Within rev-vdW-DF2, Cd2F6Zn (space group Immm) is found to have a ρ of 5.974 g/cm3, a mean nearest-neighbour distance of 2.231 Å, a lattice parameter a of 3.804 Å, a cell length b of 5.328 Å, a c lattice constant of 11.09 Å and a ⟨dNN⟩ (Cd site, 6-fold coordination) of 2.335 Å. Within GGA-PBEsol, Ge4Si3Sn (space group I-42m) is found to have a relative energy E_rel (reference: I212121 ordering) of 0.238 meV/atom. A 2D sheet of GaIn2Se3 (uniaxial ε = -1% along the shortest lattice translation) was studied in HSE06@PBE, where its valence band maximum below the vacuum level equals 6.28 eV. V2TaNbO8 (space group Immm) (+1.6% uniaxial strain along [001]) was studied in GGA-PBEsol, where its electronic density of states near the Fermi level (within about 0.4 eV) equals 0.522 states/eV per atom, its spin polarization ratio near the Fermi energy equals 85.24 % and its largest atomic spin magnetic moment equals 1.515 Bohr magnetons. Within GGA-PBE, O6SnTi2 (space group C222) (remark: doubtful) is found to have a directional harmonic mean hole mass ⟨1/mh*⟩⁻¹ of 2.664 m0. Within optB88-vdW, MoSSe (space group P-6m2) (remark: doubtful: it includes the strain energy of another functional's geometry) is found to have a formation energy of -0.84 eV atom⁻¹. Within GLLB-SC, Be3Zn3S4Se2 (space group Cm) (-0.5% uniaxial strain along [001]) is found to have a directional harmonic mean hole mass ⟨1/mh*⟩⁻¹ of 0.473 m0. AlAu2GaO4 (space group P-3m1) (in the unit cell of In2GaAlO4) was studied in GGA-PBEsol, where its computed bandgap equals 0.00 eV. β-sodium borohydride (space group P4_2/nmc) was studied in AM05, where its formation energy equals -0.28 eV atom⁻¹. Measurements on NaBH4 (cubic, Fm-3m) find a formation enthalpy of -183.3 kJ/mol (298 K). BaMgTe4 (space group P2_1/c) was studied in GGA-PBE (remark: without LO-TO splitting), where its highest-frequency Γ mode without LO–TO splitting equals 207 cm⁻¹. Within LAK, PZT 50/50 (Pb2ZrTiO6) (space group Pmm2) (remark: doubtful: it includes the strain energy of another functional's geometry) is found to have a formation energy of -2.75 eV atom⁻¹. A 2D sheet of cobalt chloride (CoCl2) (under an in-plane biaxial strain of +1.2%) was studied in HSE, where its magnetization M equals 1.00 Bohr magnetons per atom.